Computed values

crystal  system  theory  remark  segregation energy from an interstitial site in bulk W (negative if bound) (most stable site) [eV]
C-doped Σ5 (310)[001] symmetric tilt grain boundary of bcc W  one solute atom per 0.79 nm²  GGA-PBEsol  the same calculation in r2SCAN missed its lab check  -2.89